Calculated properties

Compound; Space group; Case; Theory; Remark; Result
4H-SiC; P63mc; B on C's site next to Cl on C's site, 4H polytype, charge +1, spin 1/2, on the hexagonal site of C and the quasi-cubic site of C, about Cs symmetry, nucleus: B with 4 Si at 1.85 to 1.94 Å, part of the defect, 5.39 Å from the atom with the most spin; PBEsol on HSE06 geometries; -; "isotropic ¹¹B hyperfine coupling constant -0.11 MHz; dipolar hyperfine coupling T of ¹¹B (A∥ = a_iso + 2T) 0.14 MHz; e²qQ/h for ¹¹B -0.44 MHz; local spin population from Voronoi analysis 0.001 electrons"
h-BN; P63/mmc; N on B's site next to a vacancy of B, at the measured lattice, charge 0, spin 1/2, about Cs symmetry, nucleus: B with 3 N at 1.39 to 1.49 Å, 1.39 Å from the atom with the most spin; DD-PBE0 on HSE06 geometries; -; "isotropic ¹¹B hyperfine coupling constant 9.29 MHz; dipolar hyperfine coupling T of ¹¹B (A∥ = a_iso + 2T) 6.02 MHz; e²qQ/h for ¹¹B 3.39 MHz; local spin population from Voronoi analysis 0.013 electrons"
AlN; -; B_Al–Mg_Al complex, charge +1, spin 1, about Cs symmetry, nucleus: B with 3 N at 1.48 to 1.53 Å, part of the defect, 2.76 Å from the atom with the most spin; HSE; in a test radical the isotropic part was over 25% off the all-electron value; "isotropic ¹¹B hyperfine coupling constant 0.11 MHz; dipolar hyperfine coupling T of ¹¹B (A∥ = a_iso + 2T) 0.29 MHz"